First-principles data

Q: What does r2SCAN give for ruthenium oxide (RuO2) (space group Pbcn, orthorhombic)?
A: The C_abs/V of a small sphere in water (400–700 nm) is 25 μm²/μm³ and the C_abs/V of a small sphere in water (700–1350 nm) is 6.6 μm²/μm³.